First-principles data

When V2MoSiO6 (P1) is calculated with r²SCAN+U, the rms displacement along one axis at 0 K (V) is 0.037 Å, the rms displacement along one axis at 0 K (Mo) is 0.031 Å, the rms displacement along one axis at 0 K (Si) is 0.040 Å and the rms displacement along one axis at 0 K (O) is 0.050 Å.

We ran r2SCAN meta-GGA on SrRuTeO6 (P312, No. 149) and found that its rms displacement along one axis at 0 K (Sr) is 0.042 Å, its rms displacement along one axis at 0 K (Ru) is 0.033 Å, its rms displacement along one axis at 0 K (Te) is 0.031 Å and its rms displacement along one axis at 0 K (O) is 0.058 Å.

When Y2VO4(AsO4) (I-4m2, No. 119) is calculated with r2SCAN meta-GGA, the rms displacement along one axis at 0 K (Y) is 0.035 Å, the rms displacement along one axis at 0 K (V) is 0.036 Å, the rms displacement along one axis at 0 K (As) is 0.034 Å and the rms displacement along one axis at 0 K (O) is 0.060 Å.

We ran r²SCAN+U on LiVP2O7 (P21) and found that its rms displacement along one axis at 0 K (Li) is 0.087 Å, its rms displacement along one axis at 0 K (V) is 0.038 Å, its rms displacement along one axis at 0 K (P) is 0.040 Å and its rms displacement along one axis at 0 K (O) is 0.057 Å.

When Al5As3S3 (Pmm2, No. 25) is calculated with r2SCAN meta-GGA, the rms displacement along one axis at 0 K (Al) is 0.052 Å, the rms displacement along one axis at 0 K (As) is 0.041 Å and the rms displacement along one axis at 0 K (S) is 0.055 Å.

When Zn2MnS3 (Cc, No. 9) is calculated with r2SCAN meta-GGA, the rms displacement along one axis at 0 K (Zn) is 0.048 Å, the rms displacement along one axis at 0 K (Mn) is 0.050 Å and the rms displacement along one axis at 0 K (S) is 0.051 Å.

We ran r²SCAN+U on AgNi2TeO6 (P1, No. 1) and found that its rms displacement along one axis at 0 K (Ag) is 0.036 Å, its rms displacement along one axis at 0 K (Ni) is 0.040 Å, its rms displacement along one axis at 0 K (Te) is 0.029 Å and its rms displacement along one axis at 0 K (O) is 0.055 Å.

When wurtz-stannite AgCd2GaSe4 is calculated with r²SCAN+rVV10, the rms displacement along one axis at 0 K (Ag) is 0.056 Å, the rms displacement along one axis at 0 K (Cd) is 0.048 Å, the rms displacement along one axis at 0 K (Ga) is 0.045 Å and the rms displacement along one axis at 0 K (Se) is 0.046 Å.